Calculated properties

strontium silver silicide (SrAg<sub>2</sub>Si<sub>2</sub>) [I4/mmm, #139], (101) facet by DFT-PBE -> work function φ 2.6 eV
calcium antimonide (CaSb<sub>2</sub>) [P2<sub>1</sub>/m, #11], (101) facet by DFT-PBE -> work function φ 3.6 eV
Nb-Sn compound NbSn<sub>2</sub> [Fddd, #70], (010) facet by r²SCAN+rVV10 -> work function φ 4.1 eV
BaAg2Al2 [I4/mmm], (112) surface by DFT-PBE -> work function φ 3.2 eV
Ca-Au-Pb compound CaAuPb [P-6m2, #187], (11-20) facet by DFT (r2SCAN) -> work function φ 3.8 eV
cubic Laves phase LaOs<sub>2</sub>, (111) facet by DFT-PBE -> work function φ 2.4 eV
B2 AlIr, (211) facet by DFT (r2SCAN) -> work function φ 4.9 eV
BaRh2Pb2 [I4/mmm], (001) surface by DFT-PBE -> work function φ 2.4 eV
Zr-Au compound ZrAu<sub>2</sub> [I4/mmm, #139], (110) facet by r²SCAN+rVV10 -> work function φ 4.5 eV
gallium zirconium sulfide (GaZrS<sub>2</sub>) [R-3m, #166], (0001) facet by r²SCAN+rVV10 -> work function φ 3.6 eV
bismuth palladium telluride (BiPdTe) [P2<sub>1</sub>3, #198], (100) facet by DFT (r2SCAN) -> work function φ 4.5 eV
V-Cr compound VCr [P4/nmm, #129], (102) facet, spin-unpolarized by DFT-PBE -> work function φ 4.7 eV
thulium nickel germanide (TmNiGe<sub>3</sub>) [Cmmm, #65], (131) facet, spin-unpolarized by DFT (r2SCAN) -> work function φ 4.1 eV
B2 ScPt [Pm-3m], (110) surface by DFT (r2SCAN) -> work function φ 3.6 eV
LiPt7 [Fm-3m], (110) surface by DFT-PBE -> work function φ 5.1 eV
Zr-Ga compound Zr<sub>5</sub>Ga<sub>4</sub> [P6<sub>3</sub>/mcm, #193], (10-10) facet by DFT (r2SCAN) -> work function φ 4.5 eV
Ir2BeB2 [I4/mmm], (105) surface by DFT-PBE -> work function φ 5.2 eV
Ba-Sc-Pd compound BaScPd<sub>2</sub> [P4/nmm, #129], (001) facet by DFT (r2SCAN) -> work function φ 2.7 eV
hafnium nitride (Hf<sub>5</sub>N<sub>6</sub>) [R-3m, #166], (0001) facet by DFT (r2SCAN) -> work function φ 5.7 eV
rock-salt OY, (311) facet by r²SCAN+rVV10 -> work function φ 2.9 eV
Li-Mg-Pb compound Li<sub>2</sub>MgPb [Fm-3m, #225], (110) facet by DFT (r2SCAN) -> work function φ 3.6 eV
Zr-Ir-Zn compound ZrIr<sub>2</sub>Zn [Fm-3m, #225], (100) facet by DFT (r2SCAN) -> work function φ 4.0 eV
SrRu2As2 [I4/mmm], (001) surface by DFT-PBE -> work function φ 1.7 eV
LiMgPtSn [F-43m], (110) surface by r²SCAN+rVV10 -> work function φ 3.3 eV
zinc aluminum arsenide (ZnAl<sub>8</sub>As<sub>9</sub>) [I-4m2, #119], (332) facet by DFT (r2SCAN) -> work function φ 5.6 eV
TiNiSi-type RuScSi, (101) facet by DFT (r2SCAN) -> work function φ 3.5 eV
CrB-type BNi, (111) facet, spin-unpolarized by DFT-PBE -> work function φ 5.2 eV
BiTh2N2 [I4/mmm], (103) surface by DFT-PBE -> work function φ 3.2 eV
BiGeHf<sub>3</sub>V [P4/nmm, #129], (001) facet by r²SCAN+rVV10 -> work function φ 4.5 eV
PaIr [Cmcm], (111) surface by DFT (r2SCAN) -> work function φ 3.5 eV
lithium copper antimonide (LiCuSb) [F-43m, #216], (100) facet by DFT (r2SCAN) -> work function φ 4.3 eV
Y-Pt compound YPt [Pm-3m, #221], (211) facet by DFT-PBE -> work function φ 3.1 eV